Simulation summary

| Compound | Space group | Case | Theory | Remark | Result |
|---|---|---|---|---|---|
| AlIr | #221 | Mo_{Al} | r2SCAN meta-GGA | - | Bader charge of Mo 0.90 e; magnetic moment of Mo 1.51 μB; relaxation volume 6.4 Å³; shortest Mo-Ir distance 2.65 Å; shortest Mo-Al distance 2.98 Å |
| TiSi | #62 | interstitial Mo (Mo_{i}) diffusion, axes b < c < a | r2SCAN meta-GGA | - | Bader charge of Mo (at the transition state) -0.50 e; magnetic moment of Mo (at the transition state) 0 μB; relaxation volume (at the transition state) 25.2 Å³; shortest Mo-Ti distance (at the transition state) 2.05 Å; shortest Mo-Si distance (at the transition state) 2.33 Å |
| Mo atom dissolved interstitially in amorphous Sc2O3 | - | charge +4, mean over cells' lowest sites | r2SCAN meta-GGA | a learned potential made the glass | Bader charge of Mo 2.27 e; net spin moment 2 μB |
| Mo atom dissolved interstitially in amorphous GeSe | - | charge +5, mean over cells' lowest sites | r2SCAN meta-GGA | a learned potential made the glass | Bader charge of Mo 1.08 e; net spin moment 1 μB |
| Mo atom dissolved interstitially in amorphous CaMgSi2O6 | - | charge +3, mean over cells | r2SCAN meta-GGA | a learned potential made the glass | Bader charge of Mo (at the start of migration) 1.92 e; net spin moment (at the start of migration) 3 μB; distance from Mo to its nearest atom (at the start of migration) 2.08 Å; strain energy of the glass (at the start of migration) 6.21 eV |
| Mo atom dissolved interstitially in amorphous ZrSiO4 | - | charge 0, mean over cells | r2SCAN meta-GGA | a learned potential made the glass; charge or spin leaves the guest in some cells | Bader charge of Mo (at the transition state of migration) 0.89 e; net spin moment (at the transition state of migration) 2 μB; distance from Mo to its nearest atom (at the transition state of migration) 2.06 Å; strain energy of the glass (at the transition state of migration) 1.68 eV |
| Mo atom dissolved interstitially in amorphous Ta3N5 | - | charge 0, mean over cells' lowest sites | r2SCAN meta-GGA | a learned potential made the glass; charge or spin leaves the guest in some cells | Bader charge of Mo 1.56 e; net spin moment 0.0 μB |
| an extra Mo atom in amorphous SiO2 of ordinary density, built by bond switching | - | charge 0, mean over cells | r2SCAN meta-GGA | the glass is a bond-switching model | Bader charge of Mo (at the start of migration) 0.99 e; net spin moment (at the start of migration) 4 μB; distance from Mo to its nearest atom (at the start of migration) 1.96 Å; strain energy of the glass (at the start of migration) 5.75 eV |
| bare Al(111) surface | - | Mo atom (bonded to 5 Cl, and to Al of the surface) of intact adsorbed MoCl5, coverage 0.91 per nm² | r2SCAN on r2SCAN+rVV10 geometries | may be in another magnetic state | Bader charge of Mo (ground state) 1.30 e; Bader charge of Mo (with the core hole, counting its charge) 0.98 e; local spin moment of Mo (ground state) -0.01 μB; local spin moment of Mo (with the core hole) 1.62 μB; adsorbate's gain of Bader electrons with the core hole (which overstates the charge transfer) 1.15 |
| tungstenite (WS2) | #194 | nearest-neighbor Mo_{W}–H_{i} pair, 2H polytype, at the measured lattice, charge +1, atom: Mo with 6 S at 2.40 Å, part of the defect | r2SCAN meta-GGA | - | Bader charge of Mo (ground state) 1.22 e |